{"compound": "monoclinic ordered Ru3Al2Si0.5Ge0.5", "space_group": "C2/m", "system": "ε_[100] = -0.5%, uniaxial", "method": "SevenNet-0 (machine-learned potential)", "volume [Å³ per atom]": 13.4}
{"compound": "Hf3ScP4", "space_group": "P3m1", "method": "PBEsol", "volume [Å³ per atom]": 17.8}
{"compound": "ZrNb2MoB4", "space_group": "R-3m", "method": "PBEsol", "volume [Å³ per atom]": 12.2}
{"compound": "TaNbW6", "space_group": "P4/mmm", "system": "+2% biaxial strain in the (001) plane", "method": "PBEsol", "volume [Å³ per atom]": 16.4}